DD-PBE0 on HSE06 geometries gives C on O's site next to Sr on Hf's site in monoclinic HfO2 (P21/c) (charge -1, spin 1/2, on the O site with 3 Hf at a mean 2.08 Å, about C1 symmetry, nucleus: O with 3 Hf at 2.06 to 2.09 Å, 2.75 Å from the atom with the most spin) a ¹⁷O isotropic hyperfine coupling constant of -14.0 MHz, an A_dip(¹⁷O) (A∥ = A_iso + 2A_dip) of -4.81 MHz, a ¹⁷O quadrupolar coupling constant CQ of 1.00 MHz and an integrated spin magnetization in the atom's Voronoi volume of 0.031 electrons.